Computed values

LuMg2Cr3S8 in R-3m, No. 166 / r2SCAN / number of electrons in occupied 5d states per Lu atom: 1.9 / number of electrons in occupied 4f states per Lu atom: 14 / lutetium 4f band centre (filled states only, valence band top at zero): -3.51 eV / number of electrons in occupied 3d states per Cr atom: 4.6 / chromium 3d band centre (filled states only, valence band top at zero): -1.89 eV / number of electrons in occupied 3p states per S atom: 4.9
KFeTiS3 in Cmcm, No. 63 / r2SCAN / number of electrons in occupied 3p states per S atom: 4.8 / sulfur 3p band centre (filled states only, valence band top at zero): -4.00 eV
BaPt2Ga in Pmmn, No. 59 / r2SCAN / number of electrons in occupied 4p states per Ga atom: 2.4 / gallium 4p band centre (filled states only, Fermi level at zero): -3.37 eV
Ta2V3Ge in R-3m, No. 166 / r2SCAN / number of electrons in occupied 5d states per Ta atom: 4.0 / tantalum 5d band centre (filled states only, Fermi level at zero): -1.76 eV / number of electrons in occupied 3d states per V atom: 4.0 / vanadium 3d band centre (filled states only, Fermi level at zero): -1.46 eV / number of electrons in occupied 4s states per Ge atom: 1.3 / germanium 4s band centre (filled states only, Fermi level at zero): -9.67 eV
Ca2GaMoO6 in P21/c / r²SCAN+U / number of electrons in occupied 2p states per O atom: 5.1 / oxygen 2p band centre (filled states only, valence band top at zero): -3.62 eV
Ca3ZnIn in Cmcm / r2SCAN / number of electrons in occupied 3d states per Zn atom: 10 / zinc 3d band centre (filled states only, Fermi level at zero): -7.14 eV / number of electrons in occupied 5s states per In atom: 1.6 / indium 5s band centre (filled states only, Fermi level at zero): -5.26 eV / number of electrons in occupied 5p states per In atom: 3.7 / indium 5p band centre (filled states only, Fermi level at zero): -1.21 eV
IrPd2Zn8 in Immm, No. 71 / r2SCAN / number of electrons in occupied 5d states per Ir atom: 8.6 / iridium 5d band centre (filled states only, Fermi level at zero): -2.73 eV / number of electrons in occupied 4d states per Pd atom: 9.6 / palladium 4d band centre (filled states only, Fermi level at zero): -3.52 eV / number of electrons in occupied 3d states per Zn atom: 10 / zinc 3d band centre (filled states only, Fermi level at zero): -7.57 eV
Hf3Pd2ZnAl3 in P-62m / r2SCAN / number of electrons in occupied 3p states per Al atom: 2.6 / aluminum 3p band centre (filled states only, Fermi level at zero): -3.48 eV
Ca3Rh7B2 in R-3m, No. 166 / r2SCAN / number of electrons in occupied 4d states per Rh atom: 8.4 / rhodium 4d band centre (filled states only, Fermi level at zero): -2.41 eV / number of electrons in occupied 2p states per B atom: 2.3 / boron 2p band centre (filled states only, Fermi level at zero): -4.35 eV
K2NpO2Br4 in C2/m, No. 12 / r²SCAN+U / number of electrons in occupied 2p states per O atom: 4.3 / oxygen 2p band centre (filled states only, valence band top at zero): -3.03 eV / number of electrons in occupied 4p states per Br atom: 5.5 / bromine 4p band centre (filled states only, valence band top at zero): -0.92 eV
RbK2GeF8 in P2/m / r2SCAN / number of electrons in occupied 4p states per Rb atom: 6.0 / rubidium 4p band centre (filled states only, valence band top at zero): -6.73 eV / number of electrons in occupied 3p states per K atom: 6.0 / potassium 3p band centre (filled states only, valence band top at zero): -9.14 eV / number of electrons in occupied 4s states per Ge atom: 0.5 / germanium 4s band centre (filled states only, valence band top at zero): -6.32 eV
Mn2Rh3In in Cmmm, No. 65 / r2SCAN / number of electrons in occupied 3d states per Mn atom: 5.4 / manganese 3d band centre (filled states only, Fermi level at zero): -2.68 eV / number of electrons in occupied 4d states per Rh atom: 8.5 / rhodium 4d band centre (filled states only, Fermi level at zero): -2.38 eV / number of electrons in occupied 5s states per In atom: 1.1 / indium 5s band centre (filled states only, Fermi level at zero): -6.66 eV